Calculated properties

bare (110) face of tungsten, MoO2Cl2 adsorbed on a full inhibitor layer of acetylacetone (enol) (bound by Hacac → C5H7O2* + ½ H2; 2.7 per nm²), less one molecule per cell,, 1.48 nm² cell | r²SCAN+rVV10 | nearest-neighbor distance from the molecule's O to surface W: 2.05 Å | nearest-neighbor distance from the molecule's Mo to surface W: 2.54 Å | Δz of the precursor's Mo from the undisturbed layer's top heavy atom, positive above it: -1.3 Å | adsorbate net charge from Bader analysis: -2.55 e